Calculated properties

At the DFT-r2SCAN level, interstitial nitrogen (N_i) in Zr3Co (Pnma, orthorhombic) (remark: in a cell of 16 atoms) shows an interstitial nitrogen binding energy of 4.13 eV and a partial atomic volume of a single added N atom of 2.0 Å3.

At the DFT-r2SCAN level, interstitial nitrogen (N_i) in Y2ScTiGe2 (P4_2/mmc, tetragonal) shows an interstitial nitrogen binding energy of 3.94 eV, a partial atomic volume of a single added N atom of 2.2 Å3 and a total magnetic moment of the cell with one extra N atom relative to the pristine cell of -1.29 μ_B.

At the DFT-r2SCAN level, interstitial nitrogen (N_i) in Ti3Cr2Si3 (Cmcm, orthorhombic) shows an interstitial nitrogen binding energy of 2.13 eV, a partial atomic volume of a single added N atom of -12.1 Å3 and a total magnetic moment of the cell with one extra N atom relative to the pristine cell of 2.43 μ_B.

At the DFT-r2SCAN level, interstitial nitrogen (N_i) in Ti3Mn2Si3 (P6_3/mcm, hexagonal) shows an interstitial nitrogen binding energy of 4.37 eV, a partial atomic volume of a single added N atom of 0.9 Å3 and a total magnetic moment of the cell with one extra N atom relative to the pristine cell of 1.16 μ_B.

According to DFT-r2SCAN, interstitial nitrogen (N_i) in Zr25Pd3Ge12 (P-31m, trigonal) has an interstitial nitrogen binding energy of 4.33 eV, a partial atomic volume of a single added N atom of -3.4 Å3 and a total magnetic moment of the cell with one extra N atom relative to the pristine cell of 0.00 μ_B.

According to DFT-r2SCAN, interstitial N in HfZr2Ni2 (Pnnm) has an interstitial nitrogen binding energy of 4.28 eV, a partial atomic volume of a single added N atom of 0.8 Å3 and a total magnetic moment of the cell with one extra N atom relative to the pristine cell of 0.00 μ_B.

At the DFT-r2SCAN level, interstitial nitrogen (N_i) in La2Sc3RuSn2 (P4/mmm, tetragonal) shows an interstitial nitrogen binding energy of 4.33 eV, a partial atomic volume of a single added N atom of -2.1 Å3 and a total magnetic moment of the cell with one extra N atom relative to the pristine cell of -1.58 μ_B.

At the DFT-r2SCAN level, interstitial N in Lu15Ga5Sn4 (Cmcm) shows an interstitial nitrogen binding energy of 3.49 eV, a partial atomic volume of a single added N atom of -7.5 Å3 and a total magnetic moment of the cell with one extra N atom relative to the pristine cell of 0.00 μ_B.

At the DFT-r2SCAN level, interstitial nitrogen (N_i) in Ti3Si2 (P6_3/mmc, hexagonal) shows an interstitial nitrogen binding energy of 3.85 eV, a partial atomic volume of a single added N atom of -2.3 Å3 and a total magnetic moment of the cell with one extra N atom relative to the pristine cell of 0.08 μ_B.